- hydroxylated rutile SnO2(110) with 4.7 terminal OH and 4.7 μ-OH per nm², reaction O-Sn(NMe2)3* → O-SnH(NMe2)2* + MeN=CH2 (β-hydride elimination; following O-H* + Sn(NMe2)4 → O-Sn(NMe2)3* + HNMe2; the grafted Sn is bonded to one O and one OH of the surface), periodic surface cell, 1.29 nm²: RPBE//r2SCAN+rVV10 (remark: not checked against measurements; sensitive to the slab's thickness) reaction energy to the separated products at the best site found 0.18 eV
- bare TiC (100) substrate, surface Ti atom (bonded to 5 C; 0.1 Å below the surface's top heavy atom; one of 13 alike): PBEsol ΔSCF on r2SCAN+rVV10 geometries (remark: its lab check passed, but had no case like this) XPS chemical shift of Ti 2p3/2 from the substrate component -0.18 eV
- LiAg2Ge (lithium silver germanide) in Fm-3m, #225: TASK (remark: not checked against measurements) specific Sharvin conductance, (001) plane 0.648 ×10¹⁵ S/m², specific Sharvin conductance, (110) plane 0.639 ×10¹⁵ S/m², specific Sharvin conductance, (111) plane 0.647 ×10¹⁵ S/m², ballistic conductance per area, mean over all planes 0.643 ×10¹⁵ S/m²
- W_4 on clean α-Al2O3(0001), putative global minimum, unreacted with the surface: r2SCAN+rVV10 (remark: this method missed its lab check) binding energy per atom relative to isolated adatoms (positive = bound) 2.74 eV, reaction energy for cluster(N) → cluster(N−1) + isolated adatom, all adsorbed 4.05 eV, formation energy per metal atom (reference: bulk metal) 3.36 eV, E_bind per atom, free-atom reference (positive = stable) 4.99 eV, E_2 + E_2 − E_N (adsorbed clusters, N the total number of atoms) 5.14 eV
- SiCl3I(a) → SiCl3(a) + I(a) on the (110) face of CsCl-prototype RuSi terminated by both Ru and Si: r2SCAN+rVV10//rev-vdW-DF2 (remark: the same calculation in rev-vdW-DF2 missed its lab check) activation energy from the adsorbed reactant 0.36 eV, energy of the activated complex relative to the reactant in the gas phase -0.48 eV
- gas-phase ion-pair formation e⁻ + RuCpCl → RuCp⁺ + Cl⁻ + e⁻: CCSD(T)//ωB97X-D3(BJ) (remark: not checked against measurements; some of this molecule's thresholds have a large triples correction) 0 K thermochemical threshold energy 7.20 eV
- fully strained (unrelaxed in-plane) epitaxial Ir layer on Au(110): r2SCAN+rVV10 (remark: this method missed its lab check on wetting; includes a change of the substrate itself; a form with a torn or sheared substrate is lower) layer 1 addition energy per atom, relative to the equilibrium bulk metal (negative: wets) 2.09 eV, areal energy cost of depositing the first monolayer from the bulk metal (negative if favorable) 2.81 J m⁻², E_b(1 ML) = (E_slab + N E_atom − E_ML/slab)/N 5.49 eV, energy of the substrate-capped first monolayer relative to the uncapped overlayer, per film atom -0.51 eV
- β-Si3N4(0001) with 6.0 F and 6.0 NH per nm², etch step (*N)2(*NH)SiF + HF(g) + NH3(g) → (*N)2SiF2···*NH2 + NH3(g) (HF adding across the Si-N back bond (to *NH), with NH3 as the proton's relay), 1.50 nm² cell: HSE06-D3(BJ)//r2SCAN+rVV10 (remark: r2SCAN+rVV10 missed its lab check on barriers) ΔE‡ relative to the adsorbed reactants 1.25 eV, transition-state energy relative to the separated reactants 0.11 eV, backward barrier from the surface-bound products 0.27 eV, max(E_later − E_earlier) over all pairs of states on the reaction pathway, desorption included 1.46 eV
- the gas-phase dissociative electron attachment e⁻ + Si(SiCl3)Cl2 → Si(SiCl3)Cl + Cl⁻: PBE0-D3(BJ)//ωB97X-D3(BJ) (remark: not checked against measurements) 0 K thermochemical threshold energy 0.09 eV
- 4H-SiC(11-20) with H on all other sites, reaction PH2* → PH* + H* (decomposition of an adsorbed fragment; the group's H moves to a surface C atom that is bonded to its site) at two bonded surface atoms (Si-PH2 and bare C), periodic surface cell, 1.07 nm²: r2SCAN+rVV10 (remark: not checked against measurements) energy of reaction -0.82 eV
- wurtzite GaN co-doped with Mg (4.17% of cation sites) and Ta (2.08% of cation sites), relaxed lattice parameters and positions (zero stress), one Ga45Mg2TaN48 SQS, no configurational averaging: r2SCAN+rVV10 effective coordination number of nitrogen 4.0, average bond length of N 1.949 Å
- NH2NH(ads) on Ir(111) (1.9 CH3C5H4/nm² preadsorbed), cell cross-section 1.61 nm^2: rev-vdW-DF2 (remark: this method missed its lab check on clean surfaces) E_form using NH3 gas and H2 gas as references 0.87 eV